Computed values

When oxygen vacancy in amorphous indium–zinc oxide (In:Zn atomic ratio 1:2) (156-atom sample no. 5) is calculated with r2SCAN + transition-state theory (remark: a learned potential made the glass; not checked against measurements; corrected for the glass's own relaxation), the lg(D / cm² s⁻¹) at 100 °C for q = +2 is -17.4, the lg(D / cm² s⁻¹) at 200 °C for q = +2 is -13.8, the lg(D / cm² s⁻¹) at 300 °C for q = +2 is -11.4 and the lg(D / cm² s⁻¹) at 400 °C for q = +2 is -9.9.
When the gas-phase silylation VCl4 + SiHCl3 → V(SiCl3)Cl3 + HCl is calculated with transition-state theory with Eckart tunneling on r2SCAN-D4//ωB97X-D3(BJ) (remark: not checked against measurements; spin-contaminated), the log10(k_∞/cm³ molecule⁻¹ s⁻¹) at 100 °C is -38.0, the log10(k_∞/cm³ molecule⁻¹ s⁻¹) at 200 °C is -33.0, the log10(k_∞/cm³ molecule⁻¹ s⁻¹) at 300 °C is -29.7 and the log10(k_∞/cm³ molecule⁻¹ s⁻¹) at 400 °C is -27.3.